Computed values

* NiCl2 (space group C2/m, monoclinic): rVV10 (remark: not the ground state) ⟨d_NN⟩ (Ni site, 6-fold coordination) 2.420 angstrom
* VNiP2S6 (space group C2): rVV10 ⟨d_NN⟩ (Ni site, 6-fold coordination) 2.489 angstrom
* Pd2HgNiO4 (space group C2/m): DFT (LDA) ⟨d_NN⟩ (Ni site, 6-fold coordination) 1.893 angstrom
* NiAgLiTe2 (space group C2/m, monoclinic): DFT-PBEsol ⟨d_NN⟩ (Ni site, 6-fold coordination) 2.639 angstrom